{"compound": "tI16-B2CO", "method": "r2SCAN", "CBM effective mass [m0]": 0.44}
{"compound": "scheelite-type ZrSiO4", "method": "PBEsol", "remark": "doubtful", "CBM effective mass [m0]": 3.45}
{"compound": "KAlSe2", "space_group": "#140", "method": "r2SCAN", "CBM effective mass [m0]": 0.24}
{"compound": "Ba2ZrPbO6", "space_group": "#123", "method": "SCAN", "CBM effective mass [m0]": 0.22}
{"compound": "ordered In0.125Ga0.375Al0.5Se", "space_group": "#156", "method": "rev-vdW-DF2", "CBM effective mass [m0]": 0.60}
{"compound": "Pb7Se3Te4", "space_group": "#166", "system": "R-3m ordered phase, 43% dissimilar pairs", "method": "r2SCAN", "remark": "doubtful", "CBM effective mass [m0]": 0.15}
{"compound": "C6H2F4O2", "space_group": "#14", "system": "P = 3 GPa", "method": "r2SCAN+D3(BJ)", "CBM effective mass [m0]": 0.59}
{"compound": "CsLuCdSe3", "space_group": "#63", "system": "constrained to the CsLuCdTe3 lattice", "method": "r2SCAN", "CBM effective mass [m0]": 0.25}
{"compound": "beta-acetonitrile (C2H3N)", "system": "P = 3 GPa", "method": "HSE06+D3", "CBM effective mass [m0]": 0.97}
{"compound": "CsInMo2O8", "space_group": "#164", "system": "-1.2% uniaxial strain parallel to [11-20]", "method": "r2SCAN", "remark": "doubtful", "CBM effective mass [m0]": 2.56}
{"compound": "RbKNaAs", "space_group": "#186", "method": "LDA", "remark": "doubtful: the gap is so narrow that the bands may be inverted", "CBM effective mass [m0]": 0.09}
{"compound": "BeCN2", "space_group": "I-42d", "system": "+1.5% biaxial strain in the (001) plane", "method": "mBEEF", "CBM effective mass [m0]": 0.93}
{"compound": "C2N4O4Se3", "space_group": "C2/c", "method": "r2SCAN+D3(BJ)", "CBM effective mass [m0]": 2.10}
{"compound": "TlInMnSnI6", "space_group": "#146", "method": "LDA", "CBM effective mass [m0]": 0.67}
{"compound": "Cd5OTe4", "space_group": "#119", "system": "P = 2 GPa", "method": "AK13", "CBM effective mass [m0]": 0.15}
{"compound": "GaB2N2P", "space_group": "#42", "method": "rev-vdW-DF2", "CBM effective mass [m0]": 0.37}
{"compound": "C22H10Cl4N2", "space_group": "#2", "system": "P = 1 GPa", "method": "r2SCAN+rVV10", "CBM effective mass [m0]": 1.75}
{"compound": "ZrGeO4", "space_group": "#125", "system": "biaxially strained by +2% in the (001) plane, cell otherwise fixed", "method": "AK13", "CBM effective mass [m0]": 1.57}
{"compound": "Cu3BrI2", "space_group": "Imm2", "method": "HSE06", "CBM effective mass [m0]": 0.20}
{"compound": "GaBN2", "space_group": "#115", "system": "+1% uniaxial strain parallel to [110]", "method": "SCAN+rVV10", "remark": "doubtful: the result may have an error that comes from the set-up or the analysis", "CBM effective mass [m0]": 0.46}
{"compound": "CsInAs", "space_group": "#12", "method": "PBEsol", "CBM effective mass [m0]": 0.25}
{"compound": "LaInWO6", "space_group": "#149", "method": "r2SCAN", "CBM effective mass [m0]": 0.84}
{"compound": "n-butane (C4H10)", "system": "P = 1 GPa", "method": "mTASK", "remark": "doubtful", "CBM effective mass [m0]": 1.99}
{"compound": "CO2", "space_group": "#62", "method": "r2SCAN", "CBM effective mass [m0]": 0.74}
{"compound": "PdZnC4N4", "space_group": "#132", "system": "P = 3 GPa", "method": "PBEsol", "CBM effective mass [m0]": 1.49}
{"compound": "C30H12O4", "space_group": "P-1", "system": "at 2 GPa", "method": "r2SCAN+rVV10", "remark": "doubtful", "CBM effective mass [m0]": 2.32}
{"compound": "C6H6AlIO2", "space_group": "#2", "system": "P = 0.5 GPa", "method": "rev-vdW-DF2", "remark": "doubtful", "CBM effective mass [m0]": 4.47}
{"compound": "In2TiF6", "space_group": "#164", "method": "WC", "remark": "doubtful", "CBM effective mass [m0]": 4.87}
{"compound": "3R-LaCuO2", "system": "+0.8% (10-10) biaxial strain", "method": "HSE06", "CBM effective mass [m0]": 0.71}
{"compound": "ordered Cd0.5Zn0.5Se0.25Te0.75", "space_group": "#42", "method": "PBEsol", "CBM effective mass [m0]": 0.07}
{"compound": "CH8N4O4S", "space_group": "#2", "system": "P = 1.5 GPa", "method": "HSE06+D3(BJ)", "remark": "doubtful", "CBM effective mass [m0]": 4.32}
{"compound": "NaHg2GaS4", "space_group": "#121", "system": "biaxially strained by +2.25% in the (001) plane, cell otherwise fixed", "method": "PBEsol", "CBM effective mass [m0]": 0.10}